Calculated properties

Compound, Case, Theory, Remark, Result
beta-silicon nitride, "pair made of a boron-for-silicon substitution and silicon on the nitrogen site, charge +1, spin 1/2, on the N site with 3 Si at a mean 1.73 Å, about C1 symmetry, nucleus: Si with 3 N at 1.71 to 1.72 Å and 1 Si at 2.21 Å, 2.21 Å from the atom with the most spin", HSE06, the isotropic part lacks core polarization, principal ²⁹Si hyperfine value (smallest in size) -20.7 MHz; principal ²⁹Si hyperfine value (middle in size) -21.4 MHz; principal ²⁹Si hyperfine value (largest in size) -34.2 MHz
O diffusion along the coincidence interface of Rh(111) with N-terminated TiN(111), "matched at 16:13 surface cells, rotated by 13.9°, TiN strained by -0.4% and -0.4%", RPBE, "the same calculation in r2SCAN missed its lab check; an idealized interface; metastable, as the host can rebuild around the defect", migration barrier of the interstitial O (along [-101]) 1.12 eV; migration barrier of the interstitial O (along [1-21]) 1.12 eV
added La atom in a-Al3O3N, "q = +3, ensemble mean over amorphous models, lowest-energy site in each", r²SCAN, a learned potential made the glass, Bader charge of La 2.12 e; net spin moment 0.0 μB
bare C54-phase TiSi2(001), "surface Ti atom (bonded to 7 Si, and to 5 C of the adsorbate; 0.5 Å above the adsorbate-free surface's top heavy atom) beside reacted HfCp(NMe2)3 (split into C6H18HfN3 (on Si and Ti) and C5H5 (on Ti)), 0.64 nm⁻² coverage", r²SCAN on r²SCAN+rVV10 geometries, "the thin slab distorts; the surface is metastable, as it has a lower form; other products may be lower", "Bader charge of Ti (ground state) 1.38 e; Bader charge of Ti (with the core hole, counting its charge) 0.98 e"